Simulation summary

fcc Er
functional: PBEsol
remark: not the ground state
ρ_calc: 9.142 g/cm3
average nearest-neighbor distance: 3.502 Å
a: 4.953 Å
average of the 12 shortest interatomic distances from the Er site: 3.502 Å
lab value: Er (P63/mmc): density = 9.05 g/cm³ (298 K, from structural data)

rock-salt RbI [Fm-3m]
functional: r²SCAN
ρ_calc: 3.475 g/cm3
average nearest-neighbor distance: 3.702 Å
a: 7.404 Å
average of the 6 shortest interatomic distances from the I site: 3.702 Å
lab value: density = 3.55 g/cm³ (NaCl type), a = 7.33 Å (rock salt, 298 K)

Li6AsPO8 [P23]
functional: r²SCAN
ρ_calc: 2.911 g/cm3
average nearest-neighbor distance: 1.772 Å
a: 5.397 Å
average of the 4 shortest interatomic distances from the Li site: 2.038 Å

MgPbSn [Fmmm]
functional: r²SCAN
ρ_calc: 7.332 g/cm3
average nearest-neighbor distance: 3.092 Å
a: 6.063 Å
unit-cell parameter b: 10.00 Å
c lattice constant: 10.46 Å
average of the 10 shortest interatomic distances from the Mg site: 3.104 Å

Fe2AgCo [Cmmm]
functional: PBEsol
ρ_calc: 9.144 g/cm3
average nearest-neighbor distance: 2.446 Å
c lattice constant: 2.741 Å
average of the 14 shortest interatomic distances from the Ag site: 2.758 Å

WNbSi4 [Cmmm]
functional: PBE
ρ_calc: 7.585 g/cm3
average nearest-neighbor distance: 2.662 Å
a: 4.603 Å
unit-cell parameter b: 8.037 Å
c lattice constant: 4.605 Å
average of the 10 shortest interatomic distances from the Nb site: 2.666 Å

ordered Sc0.75In0.25N [C2/m]
functional: r²SCAN
ρ_calc: 5.388 g/cm3
average nearest-neighbor distance: 2.241 Å
a: 10.64 Å
unit-cell parameter b: 3.226 Å
c lattice constant: 5.570 Å
interaxial angle β in the conventional cell: 99.77 deg

PtNi4Cu5 [P4/mmm]
functional: PBEsol
ρ_calc: 10.90 g/cm3
average nearest-neighbor distance: 2.441 Å
a: 2.873 Å
c lattice constant: 13.80 Å
first-shell ⟨d⟩ at the Cu site: 2.532 Å